At the LDA level, AgMgZn in Cmcm shows a calculated band gap of 0.00 eV.